1. orthorhombic MgV2O5 (Cmcm): LDA+U magnetic moment per atom 0.25 μB per atom
2. Li4MnVAs3O12 (P1): r2SCAN meta-GGA (remark: doubtful: two programs disagree under PBEsol) avg. NN distance rNN 1.763 Å, As-site bond length averaged over the 4 nearest neighbours 1.692 Å
3. orthorhombic BaAg2ZnSn (Imm2): r2SCAN meta-GGA near-Fermi-level density of states (DOS, window half-width ≈ 0.2 eV) 0.329 states/eV per atom
4. monoclinic C3H6N2S (P21/c), at 1 GPa: r2SCAN+D3(BJ) (remark: doubtful: the cells may differ in a second way, such as a distortion that only some of them made, so their differences needn't come from the stated change; without LO-TO splitting) top zone-centre optical mode 3540 cm-1
5. trigonal Ni3CuAl2 (P3m1), +1.2% biaxial strain in the (11-20) plane: DFT (PBEsol) near-Fermi-level density of states (DOS, window half-width ≈ 0.2 eV) 0.736 states/eV per atom, energy difference ΔE with respect to the unstrained lattice 3.059 meV atom⁻¹, average of the two in-plane principal stresses (tension taken as positive) 3.438 GPa
6. cubic IrIn4 (Im-3m), on the lattice of FeIn4: r2SCAN meta-GGA near-Fermi-level density of states (DOS, window half-width ≈ 0.2 eV) 0.711 states/eV per atom
7. B1 niobium carbide, -1.6% biaxial strain in the (110) plane: SCAN near-Fermi-level density of states (DOS, window half-width ≈ 0.2 eV) 0.344 states/eV per atom, average Fermi velocity 8.495 10⁵ m/s
8. tetragonal CdHgZn2S4 (I-42m), +1% uniaxial strain along [001]: HSE06 hybrid DFT cell length a 5.609 Å, cell length c 11.57 Å, calculated density 5.219 g/cm3, avg. NN distance rNN 2.414 Å, smallest first-neighbour distance of sulfur 2.370 Å, longest center-to-vertex distance in the S coordination polyhedron 2.552 Å
9. NiPt2Cu3 (Pmmm): DFT (PBEsol) near-Fermi-level density of states (DOS, window half-width ≈ 0.2 eV) 0.841 states/eV per atom, spin polarization near EF -32.98 %, largest on-site spin moment 0.613 Bohr magnetons
10. tetragonal WCo4 (I4/m): HISS magnetic moment per atom 1.16 μB per atom
11. tetragonal AgRbLi2Te2 (P4mm): r2SCAN meta-GGA elastic stiffness c11 44.59 GPa, elastic stiffness c12 0.06 GPa, elastic stiffness c13 13.05 GPa, elastic stiffness c33 32.81 GPa, elastic stiffness c44 -5.19 GPa
12. tetragonal CsKNa2Mg4As4 (I4mm): PBE0 calculated band gap 2.08 eV
13. orthorhombic Cd2SnCuS4 (Imm2): HSE06 hybrid DFT (remark: doubtful: it includes the strain energy of another functional's geometry) formation enthalpy -0.17 eV atom⁻¹
14. tetragonal Cs2SF2Br4 (I4/mmm): HSE06 hybrid DFT calculated density 3.595 g/cm3, avg. NN distance rNN 2.544 Å, cell length a 7.569 Å, cell length c 10.57 Å, average distance from the F site to its first coordination shell 1.774 Å
15. tetragonal Al4SnSiTe2 (I-4): mBJ calculated band gap 1.55 eV
16. ZrS3 (Cmcm), at 1.5 GPa: HSE06+D3 longest center-to-vertex distance in the Zr coordination polyhedron 2.687 Å, relative volume change -4.362 %
17. PbGe3O8 (C2/m), -0.8% uniaxial strain along [010]: HSE06@PBE calculated band gap 2.17 eV
18. trigonal Ir2Ni (P-3m1): PBEsol+SOC near-Fermi-level density of states (DOS, window half-width ≈ 0.2 eV) 1.330 states/eV per atom, average Fermi velocity 3.627 10⁵ m/s
19. Mg2SnSiN4 (I-4): DFT-LDA orientationally averaged effective hole mass (harmonic average) 1.061 m0
20. tetragonal TaNbAu8Ag2 (P4/mmm): r2SCAN meta-GGA near-Fermi-level density of states (DOS, window half-width ≈ 0.4 eV) 0.438 states/eV per atom
21. tetragonal Co2NiSn (P4/mmm): HSEsol calculated band gap 0.00 eV
22. orthorhombic FePtPd14 (Amm2): HSE06 hybrid DFT (remark: doubtful: it includes the strain energy of another functional's geometry) formation enthalpy -0.14 eV atom⁻¹
23. rhombohedral Sc4CoCu2Ga (R-3m), -2.4% biaxial strain in the (10-10) plane: HSE06 hybrid DFT calculated band gap 0.00 eV
24. rhombohedral Fe3CoSi4 (R3): DFT (PBEsol) cell length a 6.222 Å, cell length c 7.647 Å, calculated density 6.584 g/cm3, avg. NN distance rNN 2.266 Å
25. triclinic Ba8Sn3GeP8 (P1), -2.4% biaxial strain in the (001) plane: r2SCAN meta-GGA cell length a 7.489 Å, b lattice parameter 8.553 Å, cell length c 9.893 Å, calculated density 4.818 g/cm3, avg. NN distance rNN 2.721 Å, smallest first-neighbour distance of phosphorus 2.286 Å
26. carbon dioxide-III (Cmce), at 8 GPa: rVV10 calculated minimum direct energy gap 6.880 eV
27. PtTi (P4/mmm): DFT (PBEsol) formation enthalpy -0.93 eV atom⁻¹
28. trigonal CsRbZnFeH6 (P3m1): DFT (PBEsol) K0 28 GPa
29. trigonal BiGaTeO6 (P312): r2SCAN meta-GGA cell volume per atom 12.9 Å³ per atom
30. rhombohedral InGeTe3 (R-3), -3% biaxial strain in the (0001) plane: rev-vdW-DF2 cell volume per atom 30.6 Å³ per atom
31. monoclinic MnBGe (P21/m), on the lattice of MnBSi: HSE06 hybrid DFT calculated band gap 0.00 eV
32. tetragonal MoIrCo6 (P4/mmm): SevenNet-0 (machine-learned potential) K0 283 GPa